Simulation summary

short-circuited SrIrO3(001)/wurtzite AlN(0001)/SrIrO3(001) capacitor with SrO-terminated electrodes, 8 cation planes thick, cubic perovskite SrIrO3 strained to fit the film, abrupt single-domain model, at the interface that the polarization points toward by r2SCAN+rVV10 (remark: not checked against measurements; an electrode reconstructed) => number of contacts from film Al to electrode O, normalized by interface area 8.0 per nm², shortest Al(film)–O(electrode) distance 1.70 angstrom, avg. contact length, film Al to electrode O 1.77 angstrom, number of contacts from film Al to electrode Sr, normalized by interface area 10.7 per nm², shortest Al(film)–Sr(electrode) distance 3.53 angstrom, avg. contact length, film Al to electrode Sr 3.62 angstrom
an adlayer of atomic N on Sc/Si-terminated ScSi(010) (axes c < a < b), 1.16 nm² cell by rev-vdW-DF2 => work function Φ at 0.9 nm⁻² 3.11 eV, mean Bader charge per adsorbate at 0.9 per nm² -1.91 e
clean TiN(100) versus NH2/NH-terminated amorphous Si3N4 (4.3 and 4.3 nm⁻², respectively), initial uptake of RuO4 after the inhibitor butylamine (100 Pa; a full layer wherever it stays), precursor partial pressure 10 Pa by transition-state theory on r2SCAN+rVV10 (no better than guessing on published processes) (remark: this method missed its lab check on sticking probabilities; first steps on ideal surfaces, not a film's selectivity; one patch of a glass that a learned potential made; the limits are for a further step that takes 1 s or no time; the slab has a lower form; this approach missed its lab check on selectivity; uptake on Si3N4 may be too low; uptake on TiN(100) is rough) => lower bound of log10 of the TiN(100)-to-Si3N4 uptake-rate ratio at 150 °C 7.5, lower bound of log10 of the TiN(100)-to-Si3N4 uptake-rate ratio at 350 °C 6.4, upper limit of the base-10 logarithm of the uptake rate on TiN(100) relative to Si3N4 at 150 °C 10.4, upper limit of the base-10 logarithm of the uptake rate on TiN(100) relative to Si3N4 at 350 °C 8.4
InGaZnO4 (R3m) with Se on 6.25% of the O sites (3.1×10²¹ cm⁻³), crystal with Ga and Zn in separate layers, periodic array of neutral dopants, site beside 1 Ga and 3 Zn, at the undoped r2SCAN lattice, site symmetry 3m by r²SCAN (remark: not checked against measurements; another form is close in energy, and other methods may prefer it) => mean nearest-neighbour distance of selenium 2.280 angstrom, minimum nearest-neighbor bond length d_min of Se 2.266 angstrom, d_max(Se–NN) 2.320 angstrom, deviation of the selenium position from the ideal site 0.22 angstrom, mean radius R_1 of the replaced atom's first coordination shell in the dopant-free host 1.988 angstrom, mean Δa/a_0 (free cell) 1.661 %
gaseous trifluoromethane (CHF3), C atom (bonded to H and 3 F), gas phase, single molecule by RPBE ΔSCF on r2SCAN+rVV10 geometries => C 1s core ionization energy (vacuum-level reference, calibrated using one measured peak) 298.72 eV, shift in C 1s core ionisation energy relative to carbon attached to 4 H in CH4 gas 7.88 eV
initially bare wurtzite ZnO(10-10), after replacing 6.0 O per nm² by 2 Cl each, removal of one surface atom as ZnCl2(g), 1.34 nm² cell by r2SCAN+rVV10 (remark: not checked against measurements; an upper bound) => ΔE_rem (minimum over sites found, any ligands supplied by the surface) 2.76 eV
first transition state in the aqueous oxidation of the Si-Si bond of Si(SiH3)(PH2)(OH)-SiH3 (a cluster model of silicon with phosphorus) by HO2⁻, 3 further explicit waters, etchant at 1 mol/L, multistep oxidation; at this point: Si-O forms by ωB97M-V/SMD//B3LYP-D4 => WBI(Si–Si_leaving) 0.93, central Si atomic charge (IAO) 0.71 e, partial charge on the leaving silicon from intrinsic atomic orbital analysis 0.33 e, Wiberg bond index of the forming Si–O bond 0.15
aqueous cleavage of the Sb-O bond of Sb(OH)2-OSb(OH)2 (a cluster model of the native oxide of a III-V compound of Sb) by F⁻, 3 additional explicit H₂O, etchant at 1 mol L⁻¹, associative reaction path by ωB97M-V/SMD//B3LYP-D4 (remark: this method missed its lab check) => ΔE‡_elec(gas) contribution to ΔG‡ (25 °C) -124.8 kJ/mol, contribution of implicit solvation to the free energy of activation at 25 °C 122.4 kJ/mol, contribution of the zero-point energy change to the free energy of activation at 25 °C 2.0 kJ/mol, thermal enthalpy component of the free energy barrier at 25 °C -8.0 kJ/mol, entropy term (-TΔS) of the free energy barrier at 25 °C 74.4 kJ/mol